Simulation summary

- Zn2SeTe [Pmmn]: PBEsol atomic volume 21 Å^3/atom